Calculated properties

[rVV10] SrAgBi (I41md), at 2 GPa: density of states N(E) averaged over approximately EF ± 0.2 eV = 0.345 states/eV per atom